DFT results

crystal & case & theory & remark & stable charge across the gap of Si [e] \\
\hline
interstitial Na near the interface of SiO2 on Si(001) (model 2) & 0.3 Å into the amorphous SiO2 from interface 1, bonded to 5 O at charge +1 & TASK & one site in one model; shallow levels aren't counted & 1 \\
interstitial O atom near the interface of an Al₂O₃ layer on Si(001) & 5.2 Å into the amorphous Al2O3 from interface 2, the lower (001) face of Si against Al2O3, bonded to 2 Al + 1 O at charge 0, bonded to 3 Al at charge -2 & HISS & one site in one model; shallow levels aren't counted; its depth differs with its charge & -2 \\